Calculated properties

The reaction MoO2Cl2 → MoO2Cl* + Cl* at a full inhibitor layer of 3-hexyne (bound by hexyne → C6H9* + ½ H2; 2.8 per nm²), less one molecule per cell, on clean TiN(100) (1.78 nm² supercell, gas pressure 10 Pa) was studied in transition-state theory on r²SCAN+rVV10 (remark: not checked against measurements; with estimated vibrations), where its base-10 logarithm of the reverse rate coefficient in s⁻¹ at 400 °C equals 12.0.
The reaction C5HF6O2* + H2 → Hhfac + H* at a full inhibitor layer of hexafluoroacetylacetone (enol) (bound by Hhfac → C5HO2F6* + ½ H2; 2.0 per nm²) on clean W(110) (1.48 nm² supercell, gas pressure 10 Pa) was studied in transition-state theory on r²SCAN+rVV10 (remark: this method missed its lab check on layers' densities and losses), where its base-10 logarithm of the reverse rate coefficient in s⁻¹ at 250 °C equals 8.8, its Arrhenius-form activation energy for release of the gaseous product from the surface at 250 °C equals 3.39 eV, its log10 of the attempt frequency for desorption of the volatile product in s⁻¹ at 250 °C equals 19.9, its log10(k_des/s⁻¹) of the gaseous product at 250 °C equals -12.7 and its log10 of the reaction probability per surface collision at 250 °C equals -31.6.
The reaction Ru(tmm)(CO)3 → C7H5O3Ru* + H* (by C-H scission; Ru(tmm)(CO)3 = tricarbonyl(trimethylenemethane)ruthenium) on clean Pt(111) (1.07 nm² supercell, gas pressure 10 Pa) was studied in transition-state theory on optB88-vdW//r²SCAN+rVV10 (remark: r2SCAN+rVV10 missed its lab check on sticking probabilities; its electronic state is in doubt; with estimated vibrations), where its base-10 logarithm of the reverse rate coefficient in s⁻¹ at 250 °C equals 6.4 and its log10 of the reaction probability per surface collision at 250 °C equals 0.0.
The reaction MoCl5 → MoCl4* + Cl* at a full inhibitor layer of acetylacetone (enol) (bound by Hacac + OH* → C5H7O2* + H2O; 2.8 per nm²) on (0001) surface of wurtzite CoO bearing 5.7 bridging OH groups per square nanometre, representing cobalt native oxide (1.40 nm² supercell, gas pressure 10 Pa) was studied in transition-state theory on HSE06-D3(BJ)//r²SCAN+rVV10 (remark: not checked against measurements; a higher saddle may lie on the way; from a constrained structure, not a true saddle; its electronic state is in doubt; other bonds change too; with estimated vibrations), where its base-10 logarithm of the reverse rate coefficient in s⁻¹ at 400 °C equals 11.1.
Within transition-state theory on r²SCAN+rVV10, the reaction Hf(NMe2)4 → C8H23HfN4* + H* (by C-H scission; Hf(NMe2)4 = tetrakis(dimethylamido)hafnium) at a full inhibitor layer of butanal (bound by butanal → C4H7O* + ½ H2; 3.8 per nm²) on clean Ru(0001) (1.57 nm² supercell, gas pressure 10 Pa) (remark: not checked against measurements; a product has no bond to the surface, and might desorb; with estimated vibrations) is found to have a base-10 logarithm of the reverse rate coefficient in s⁻¹ at 250 °C of 8.0.
Within transition-state theory on HSE06-D3(BJ)//r²SCAN+rVV10, the reaction O-H* + HfCp(NMe2)3 → O-Hf(C5H5)(NMe2)2* + HNMe2 (HfCp(NMe2)3 = (cyclopentadienyl)tris(dimethylamido)hafnium) on hydroxylated monoclinic ZrO2(-111), with 4.5 bridging OH per nm² (1.33 nm² cell, gas at 10 Pa) (remark: r2SCAN+rVV10 missed its lab check on sticking probabilities; a lower, reacted state exists) is found to have a base-10 logarithm of the reverse rate coefficient in s⁻¹ at 250 °C of -13.9 and a log10 of the reaction probability per surface collision at 250 °C of 0.0.
The reaction Hf(NO3)4 → HfN4O12* (with its ring open) at a full inhibitor layer of butanethiol (bound by BuSH → C4H9S* + ½ H2; 6.1 per nm²), less one molecule per cell, on clean Cu(111) (1.48 nm² supercell, gas pressure 10 Pa) was studied in transition-state theory on rev-vdW-DF2//r²SCAN+rVV10 (remark: not checked against measurements; from a constrained structure, not a true saddle; the inhibitors move aside, over an unknown barrier; the top may be a constrained point on the way into the layer; with estimated vibrations), where its base-10 logarithm of the reverse rate coefficient in s⁻¹ at 250 °C equals -4.7 and its log10 of the reaction probability per surface collision at 250 °C equals -20.3.
Within transition-state theory on ωB97M-V//r²SCAN+rVV10, the reaction O-H* + HfCp(OMe)3 → O-Hf(C5H5)(OMe)2* + MeOH (HfCp(OMe)3 = (cyclopentadienyl)trimethoxohafnium) on amorphous Ta2O5 with 4.7 OH/nm² (1.27 nm² supercell, gas pressure 10 Pa) (remark: r2SCAN+rVV10 missed its lab check on sticking probabilities; one patch of a glass that a learned potential made; the slab has a lower form; with estimated vibrations) is found to have a base-10 logarithm of the reverse rate coefficient in s⁻¹ at 250 °C of 8.4 and a log10 of the reaction probability per surface collision at 250 °C of 0.0.